First-principles data

Formula  Symmetry  Theory  Result
silver(II) oxide  P42/mmc  r2SCAN meta-GGA  root-mean-square Fermi velocity 3.79 10⁵ m/s
In1 N1 Sc1 Zr1  P63mc  r2SCAN meta-GGA  root-mean-square Fermi velocity 6.31 10⁵ m/s; ratio of the middle to the lowest plasma frequency 5.1
cubic Laves phase TiCo2  -  r2SCAN meta-GGA  root-mean-square Fermi velocity 2.75 10⁵ m/s; excess of the majority spin's squared plasma frequency over the minority's 5.2 eV²
tin triphosphide  R-3m  r2SCAN meta-GGA  root-mean-square Fermi velocity 7.22 10⁵ m/s
Lu2Ni2Bi  Cmmm  r2SCAN meta-GGA  root-mean-square Fermi velocity 5.87 10⁵ m/s
MAX-phase Zr2InN  -  r2SCAN meta-GGA  root-mean-square Fermi velocity 4.68 10⁵ m/s; ratio of the middle to the lowest plasma frequency 1.1
B1 Ir3 Ru1  P3m1  r2SCAN meta-GGA  root-mean-square Fermi velocity 6.15 10⁵ m/s
Ag1 Au1 Mn3  I4mm  r2SCAN meta-GGA  root-mean-square Fermi velocity 5.59 10⁵ m/s
Cr1 Si1 Zr1  Pnma  r2SCAN meta-GGA  root-mean-square Fermi velocity 2.80 10⁵ m/s
Th2Zr3Si4  P21/c  r2SCAN meta-GGA  root-mean-square Fermi velocity 2.41 10⁵ m/s; ratio of the middle to the lowest plasma frequency 1.3
Ta6Cu4Ga3  P212121  r2SCAN meta-GGA  root-mean-square Fermi velocity 1.36 10⁵ m/s
Fe2 Ge2 Ru1 Tc3  P-4m2  r2SCAN meta-GGA  root-mean-square Fermi velocity 3.76 10⁵ m/s
CsW4S8  P-1  r2SCAN+rVV10  root-mean-square Fermi velocity 4.45 10⁵ m/s; lowest plasma frequency of any direction 0.14 eV; resistivity times mean free path 93.4 10⁻¹⁶ Ω m²; highest plasma frequency 2.64 eV; ratio of the highest to the middle plasma frequency 6.8
Al1 Ga2 Rh1  P42/mnm  r2SCAN meta-GGA  root-mean-square Fermi velocity 4.00 10⁵ m/s
La3 Si3 Y2  P63/mcm  r2SCAN meta-GGA  root-mean-square Fermi velocity 2.66 10⁵ m/s
P2 Pt5  C2/c  r2SCAN meta-GGA  root-mean-square Fermi velocity 4.24 10⁵ m/s; ratio of the middle to the lowest plasma frequency 1.2
In2 N2 Sc3 Zr1  P3m1  r2SCAN meta-GGA  root-mean-square Fermi velocity 4.66 10⁵ m/s; ratio of the middle to the lowest plasma frequency 3.8
Ba1 Hf4 S8  R-3m  r2SCAN meta-GGA  root-mean-square Fermi velocity 4.95 10⁵ m/s; ratio of the middle to the lowest plasma frequency 4.9
Nb1 Si1 Ta2  I-4  r2SCAN meta-GGA  root-mean-square Fermi velocity 1.82 10⁵ m/s
tetragonal PdBi2  -  r2SCAN meta-GGA  root-mean-square Fermi velocity 9.47 10⁵ m/s; ratio of the middle to the lowest plasma frequency 1.2
As3 K1 Ni3 O1 Y1  P4/nmm  r2SCAN meta-GGA  root-mean-square Fermi velocity 5.25 10⁵ m/s; ratio of the middle to the lowest plasma frequency 9.8
Al1 Mn1 Os2  Fm-3m  r2SCAN meta-GGA  root-mean-square Fermi velocity 3.46 10⁵ m/s
Ag3 K1 O4  Pm-3n  r2SCAN meta-GGA  root-mean-square Fermi velocity 3.15 10⁵ m/s
MnFe2B4  Immm  r2SCAN meta-GGA  root-mean-square Fermi velocity 3.00 10⁵ m/s; excess of the majority spin's squared plasma frequency over the minority's 0.0 eV²